First-principles data

compound  case  theory  remark  Bader charge on that N atom [e]
N_O defect in a-In-Ga-Zn-O with a cation ratio of In:Ga:Zn = 3:2:1  0 charge state, N coordinated to one Zn at 1.98 Å and two In at 2.10 and 2.15 Å  r2SCAN  a learned potential made the glass  -1.06
nitrogen-on-oxygen substitutional defect in InGaZnO4 (amorphous, 270 K/ps cooling)  charge 0, with N bonded to Ga at 1.92 Å, Zn at 1.98 Å, Zn at 2.03 Å, Zn at 2.09 Å  r2SCAN  a learned potential made the glass  -1.28
substitutional nitrogen impurity (N_O) in an amorphous oxide of Ga and Zn in the atomic ratio 2:1  defect charge state 0, N forming 1.91, 1.95 and 1.95 Å bonds with Ga  r2SCAN  a learned potential made the glass  -1.25
N on O's site in amorphous In-Ga oxide (In:Ga = 3:1)  charge 0, with N bonded to Ga at 1.97 Å, Ga at 1.98 Å, In at 2.15 Å  r2SCAN  a learned potential made the glass  -1.15